compound & space group & functional & polycrystalline shear wave velocity [km s⁻¹] & Debye characteristic temperature from elastic data [K] \\
\hline
ordered Rb0.5K0.5NaSe0.25S0.75 & #107 & GGA-PBEsol & 2.152 & 237.6 \\
SnHfSi2O8 & Cmm2 & HSE06 hybrid DFT & 4.622 & 711.8 \\
EuCuCoP2 & I-4m2 & r2SCAN meta-GGA & 2.651 & 352.5 \\
ZnNi2In & P4/mmm & GGA-PBEsol & 2.289 & 323.9 \\
Ga2AlPAs2 & #156 & GGA-PBEsol & 3.184 & 376.4 \\
Cd4Al2PNO4 & #8 & GGA-PBEsol & 2.269 & 307.8 \\
Ba3Sr3As2PBr3 & #8 & PET-MAD-S 1.6 (machine-learned potential) & 2.002 & 201.3 \\
SiCO4 & C2221 & PET-OMAD-S (machine-learned potential) & 4.753 & 713.3 \\
rubidium molybdenum fluoride RbMoF6 & #148 & GGA-PBEsol & 1.249 & 162.1 \\
LaLuIr4B4N2 & Cmmm & GGA-PBEsol & 2.740 & 396.6 \\
NaAgN2O6 & #148 & MACE-MPA-0 (machine-learned potential) & 1.772 & 247.4 \\
TaNb3As4 & C2 & PET-OMat-S (machine-learned potential) & 3.155 & 400.4 \\
BeCdSSe & #25 & DFT-LDA & 2.523 & 311.0 \\
Li2YInSeS3 & #6 & GGA-PBEsol & 2.709 & 331.6 \\
PdPtAu2Cu2In2 & C222 & PET-MAD-S 1.6 (machine-learned potential) & 1.479 & 197.4 \\
cesium rubidium gallium fluoride CsRb2GaF6 & #2 & GGA-PBEsol & 1.333 & 167.5 \\
SrIn2S2Se2 & #66 & GGA-PBEsol & 2.030 & 224.3 \\
ScHf3Ti2 intermetallic & #38 & PET-OMAD-S (machine-learned potential) & 2.105 & 256.9 \\
ordered Mg0.4Zn0.6Se0.6S0.4 & #8 & GGA-PBEsol & 2.389 & 282.9 \\
Cs2ZnCl2F3 & #65 & HSE06 hybrid DFT & 1.705 & 197.0 \\
gallium aluminum phosphide Ga4Al3P7 & #160 & GGA-PBEsol & 3.836 & 465.5 \\
Cd2BeZnS3Se & Pm & PET-OMAD-S (machine-learned potential) & 2.365 & 285.5 \\
HfRhPdCu intermetallic & #47 & GGA-PBEsol & 2.698 & 367.5 \\
Nb3CuAu2Zn6 intermetallic & #65 & MACE-MPA-0 (machine-learned potential) & 2.184 & 292.4 \\